DFT results

According to r²SCAN, a (110)-oriented slab of Pd₂AuZn intermetallic (about 9 Å thick, with Cu for the outermost Au) has a density of states within about 0.2 eV of the Fermi level of 0.247 states/eV per atom.
At the PBEsol level, the (110) surface of Hf₂Au₃ intermetallic in #139 (4.9 Å film) shows a density of states within about 0.2 eV of the Fermi level of 0.869 states/eV per atom.
At the HSE06 level, the (101̄0) surface of zirconium aluminum phosphide (Zr₆Al₂P) in #189 (6.5 Å film) shows a density of states within about 0.2 eV of the Fermi level of 1.067 states/eV per atom.
According to HSE06, a (100) film of In2Te (about 9 Å thick, with Ag for the outermost In) has a density of states within about 0.2 eV of the Fermi level of 0.302 states/eV per atom.
According to HSE06, Sc₅As₄S in #87 has a density of states within about 0.2 eV of the Fermi level of 0.172 states/eV per atom.
At the vdW-DF3-opt2 level, V₂Rh₃ intermetallic in #71 shows a density of states within about 0.2 eV of the Fermi level of 1.048 states/eV per atom.
At the PBEsol level, the CuAl2-type AgIn₂(100) surface (6.8 Å film) (remark: doubtful) shows a density of states within about 0.2 eV of the Fermi level of 0.460 states/eV per atom.
At the HSE06 level, the (101) surface of BaLa₄ intermetallic in #139 (3.7 Å film) shows a density of states within about 0.2 eV of the Fermi level of 1.341 states/eV per atom.
At the HSE06 level, CaYPt₄In₂ intermetallic in #187 shows a density of states within about 0.2 eV of the Fermi level of 0.368 states/eV per atom.
At the optPBE-vdW level, the (100) surface of Ti4Ta4W3 in C2/m (14.4 Å film) shows a density of states within about 0.2 eV of the Fermi level of 1.338 states/eV per atom.
According to HSE06, Cu2Al5 in I4/mmm has a density of states within about 0.2 eV of the Fermi level of 0.316 states/eV per atom.
According to r²SCAN, the (100) surface of InGa3 in I4/mmm (6.1 Å film) (remark: doubtful) has a density of states within about 0.2 eV of the Fermi level of 0.372 states/eV per atom.
At the PBEsol level, the (112̄0) surface of tantalum vanadium boride (TaVB₄) in #191 (9.1 Å film) shows a density of states within about 0.2 eV of the Fermi level of 0.381 states/eV per atom.
According to WC, the (100) surface of CoSn₄ intermetallic in #125 (12.4 Å film) (remark: doubtful) has a density of states within about 0.2 eV of the Fermi level of 0.534 states/eV per atom.
According to LDA, cherepanovite (RhAs) has a density of states within about 0.2 eV of the Fermi level of 0.505 states/eV per atom.
At the PBEsol level, a (110)-oriented slab of sodium barium ruthenium oxide (NaBa₂RuO₆) (about 12 Å thick) shows a density of states within about 0.2 eV of the Fermi level of 0.528 states/eV per atom, a spin polarisation near the Fermi level of 56.99 % and a largest spin moment on one atom of 0.482 μB.
According to HSE06, yttrium cobalt silicide (Y₂CoSi₂) in #12 has a density of states within about 0.2 eV of the Fermi level of 0.395 states/eV per atom, a spin polarisation near the Fermi level of 27.88 % and a largest spin moment on one atom of 1.513 μB.
At the HSE06 level, Pd6Zn2B in Fm-3m shows a density of states within about 0.2 eV of the Fermi level of 0.219 states/eV per atom.
At the HSE06 level, Au3Ag7 in C2/m shows a density of states within about 0.2 eV of the Fermi level of 0.237 states/eV per atom.
According to PBEsol, Ta₃Ni₄ intermetallic in #139 has a density of states within about 0.2 eV of the Fermi level of 0.514 states/eV per atom, a shear modulus (Hill average) of 87.76 GPa, a Young's modulus (Hill average) of 233.9 GPa, an elastic constant C11 of 300.2 GPa, an elastic constant C12 of 215.6 GPa and an elastic constant C13 of 173.5 GPa.
According to r²SCAN, Ti₄FeNi intermetallic in #123 has a density of states within about 0.2 eV of the Fermi level of 0.825 states/eV per atom.
According to MS-PBEl, La₂ScTe₂S₂ in #139 has a density of states within about 0.2 eV of the Fermi level of 0.615 states/eV per atom.
According to BEEF-vdW, TaMo₆ intermetallic in #166 has a density of states within about 0.2 eV of the Fermi level of 0.522 states/eV per atom.
According to PBEsol, CaY4Pt5 in P4/mmm has a density of states within about 0.2 eV of the Fermi level of 0.480 states/eV per atom, a shear modulus (Hill average) of 43.72 GPa, a Young's modulus (Hill average) of 115.3 GPa, an elastic constant C11 of 171.0 GPa, an elastic constant C12 of 72.30 GPa and an elastic constant C13 of 75.39 GPa.
At the r²SCAN+D3(BJ) level, the (101̄0) surface of Ti₄Ru intermetallic in #166 (8.9 Å film) shows a density of states within about 0.2 eV of the Fermi level of 1.077 states/eV per atom.
According to PBEsol, the (311) surface of Ni3In in Pm-3m (5.6 Å film) has a density of states within about 0.2 eV of the Fermi level of 1.205 states/eV per atom, a spin polarisation near the Fermi level of -43.51 % and a largest spin moment on one atom of 0.514 μB.
According to HSE06, the (110) surface of SrTl intermetallic in #221 (14.2 Å film) has a density of states within about 0.2 eV of the Fermi level of 0.518 states/eV per atom.
At the r²SCAN level, a sheet of ZrTaSnSe6 in Cm (2 layers) shows a density of states within about 0.2 eV of the Fermi level of 0.243 states/eV per atom.
At the r²SCAN level, V₂CSn MAX phase in #194 shows a density of states within about 0.2 eV of the Fermi level of 0.673 states/eV per atom.
According to TASK, a nanosheet of tantalum iron telluride (TaFeTe₂) in #156 (1 layer) has a density of states within about 0.2 eV of the Fermi level of 0.272 states/eV per atom, a spin polarisation near the Fermi level of -99.72 % and a largest spin moment on one atom of 2.033 μB.
According to r²SCAN+SOC, the (001) surface of Y2GaTe in Cmcm (10.3 Å film) has a density of states within about 0.2 eV of the Fermi level of 0.678 states/eV per atom.
At the r²SCAN level, the (101̄1) surface of In₆Al₇ intermetallic in #166 (9.5 Å film) shows a density of states within about 0.2 eV of the Fermi level of 0.387 states/eV per atom.